Computed values

the aqueous equilibrium [Pt(H2O)4]²⁺ + SO4²⁻ ⇌ [Pt(SO4)(H2O)3] + H2O, ligand, in any protonation state: sulfate by PBE0-D3(BJ)/SMD//B3LYP-D4 with no outer waters (remark: the same calculation in ωB97M-V/SMD missed its lab check; the method's mean absolute error on like measurements is 8.8 log units) -> log10 of the binding constant at 25 °C 16.9
InGaZnO4 (amorphous, low density, 5.24 g/cm³), O atom (bonded to 3 Ga; 3.61 Å from the defect) at interstitial H (charge -1; as a hydroxyl; nearest metals In at 2.6 Å, Zn at 2.6 Å, Ga at 3.0 Å, Ga at 3.0 Å and Ga at 3.1 Å) by r²SCAN (remark: not checked against measurements; a learned potential made the glass; metals trap two of the electrons, and in HSE06 such forms are almost never as stable as charge +1; without the cell's charged background, about 0.2 eV higher per unit of positive charge; with the core hole its sign may differ) -> initial-state O 1s binding-energy shift (relative to its element's mean in the defect-free film) 0.41 eV, initial-state O 1s binding-energy shift (relative to the same atom without the defect) -0.06 eV
isolated system of one neutral rubidium atom and one neutral silver atom, lowest electronic state found, relative to the separate atoms by scalar-relativistic Hartree-Fock (remark: not checked against measurements) -> interaction energy (1.3 Å apart) 56.57 eV, interaction energy (1.4 Å apart) 38.34 eV, interaction energy (1.5 Å apart) 26.28 eV, interaction energy (1.6 Å apart) 18.21 eV, interaction energy (1.8 Å apart) 9.032 eV, interaction energy (2 Å apart) 4.656 eV
β-Si3N4(0001) (6.0 NH2/nm², 6.0 NH/nm²), C atom (in C6H18HfN3; bonded to 2 H, N and C; one of 2 alike) of the adsorbed product of the step N-Hf(NEtMe)3* + NH3 → N-Hf(NH2)(NEtMe)2* + HNEtMe (earlier: Hf(NEtMe)4 binds at N-H and loses NEtMe as HNEtMe), coverage 0.67 per nm² by PBEsol ΔSCF on r²SCAN+rVV10 geometries (remark: its lab check passed, but had no case like this; the product may have lower forms) -> core-level C 1s binding energy (from the vacuum level of the adsorbate-free surface, calibrated to one measured line) 289.21 eV
Si(110) surface with each topmost Si atom bonded to one F atom, etch step (*Si)SiF3 + HF(g) → *SiH + SiF4(g) (HF breaking the last Si-Si back bond; once the site has reacted with 2 F2), 1.25 nm² cell by rev-vdW-DF2//r²SCAN+rVV10 (remark: r2SCAN+rVV10 missed its lab check on barriers; a higher saddle may lie on the way; a lower path may exist; may include the relief of strain in an etched pit) -> reverse barrier (from the adsorbed products) 4.16 eV
a-InGaZnO (In:Ga:Zn = 5:1:3), O atom (bonded to 3 In at 2.11 to 2.21 Å), defect-free, quenched sample 1 by r²SCAN (remark: such values missed their lab check; a learned potential made the glass) -> quadrupole coupling C_Q of ¹⁷O -3.51 MHz, field-gradient asymmetry η 0.83
HCOOH* dissociation into HCO* and OH* on Ru(0001) by harmonic transition-state theory on RPBE//rev-vdW-DF2 -> log10 of the forward rate constant in s⁻¹ (200 °C) 6.5, log10 of the forward rate constant in s⁻¹ (300 °C) 7.4, log10 of the forward rate constant in s⁻¹ (400 °C) 8.1, log10 of the backward rate constant in s⁻¹ (300 °C, per site at unit coverages) 6.9, log10 of the reaction probability per collision from the gas (300 °C) -7.7
α-cristobalite SiO2(101) with 4.9 single silanols per nm², band of the bend of OH bonded to Si (mixed with the motion of the slab's own bonds; Si-O stretch of OH bonded to Si; the higher in wavenumber of 2 such; 5 modes per cell) at the reacting site before the step O-H* + Si(nPr)(OMe)3 → O-Si(nPr)(OMe)2* + MeOH, 1.6 nm² cell by rev-vdW-DF2 (remark: such values missed their lab check in r2SCAN+rVV10) -> harmonic wavenumber (intensity-weighted mean) 957 cm-1
O vacancy in the vicinity of the a-InGaZnO4/a-HfO2 interface, 5.7 Å into the amorphous HfO2 from interface 1, total charge +2, reaction: H in the O vacancy + H on a nearby anion → the vacancy + H2 by r²SCAN + harmonic transition-state theory (remark: one path at one site in one model; the reactants have a lower arrangement; only H's modes are counted; no tunnelling; not checked against measurements) -> kinetic isotope effect on the forward rate, hydrogen over deuterium (at 125 °C) 3.3, kinetic isotope effect on the forward rate, hydrogen over deuterium (at 400 °C) 2.2
SiO2 on Si(110), Si atom (bonded to 4 O at 1.60 to 1.63 Å; 5.1 Å into the amorphous SiO2 from the interface) in a stack by r²SCAN ΔSCF on HSE06 geometries (remark: atoms' shifts narrowly missed their lab check; one small model of the interface; the frozen core made Si's shifts 12% too large in test molecules; includes this model's interface dipole) -> core-level Si 2p binding-energy shift (relative to the mean line inside the Si) 4.18 eV
fluorinated anatase TiO2(001), with 4.7 terminal F per nm², etch step HCl(g) → Cl (on 1 Ti) + H (on 1 O) (HCl splitting its H-Cl bond, starting over Ti and O), 1.28 nm² cell by r²SCAN+rVV10 -> zero-point correction to the activation barrier (from the adsorbed state) -0.06 eV, zero-point correction to the transition-state energy (relative to the separated reactants) -0.01 eV, zero-point correction to the adsorption energy before reaction 0.05 eV, zero-point correction to the reaction energy (from the separated reactants to the product) 0.11 eV
*CH3NCH2 + *O → *CH3NCH + *OH on Mo(110) by rev-vdW-DF2 (remark: a lower path, on which other bonds change too, may exist) -> C-H distance in the transition state (breaking bond) 1.54 Å, H-O distance in the transition state (forming bond) 1.22 Å, magnitude of the transition state's imaginary frequency (rigid slab) 1385 cm-1, net Bader charge on the adsorbate in the transition state -1.74 e, zero-point correction to the forward barrier -0.10 eV
Zr3Cu4Si6 (I4/mmm, #139), r2SCAN structure by r²SCAN with spin–orbit coupling + Boltzmann transport with a constant mean free path (remark: the same calculation in r2SCAN missed its lab check; so anisotropic that a polycrystal's value can lie far from the mean) -> ordinary weak-field Hall coefficient at 295 K (negative if electron-like) (field along a) 3.99 ×10⁻¹⁰ m³/C, ordinary weak-field Hall coefficient at 295 K (negative if electron-like) (field along c) 1.63 ×10⁻¹⁰ m³/C, ordinary weak-field Hall coefficient at 295 K (negative if electron-like) (averaged over directions) 3.20 ×10⁻¹⁰ m³/C
Ir(111) (clean surface), surface Ir atom (bonded to 9 Ir, and to C of the adsorbate; 0.1 Å above the adsorbate-free surface's top heavy atom) beside intact adsorbed CH3, coverage 0.98 per nm² by r²SCAN on r²SCAN+rVV10 geometries -> Bader charge of Ir (ground state) 0.07 e, Bader charge of Ir (with the core hole, counting its charge) -0.11 e
Hf(OiPr)4 adsorbed on W(110), with half a layer of O in threefold hollows (2×1), coverage 0.59 per nm², intact by r²SCAN+rVV10 (remark: not checked against measurements; counts from the monomer, though the vapour can be largely dimers) -> adsorption energy (negative if bound) -3.08 eV
WSi2 (tungsten disilicide) (I4/mmm, #139), unsupported Ø 0.58 nm nanowire with [110] axial orientation, made, 9 atoms per repeat, as W3Si6 by r²SCAN (remark: not checked against measurements; partly reconstructed from the ideal cut; magnetic here, unlike the bulk, perhaps spuriously) -> excess energy over the bulk crystal (0 K) 1.270 eV/atom, excess energy per nominal surface area (0 K) 2.20 J/m²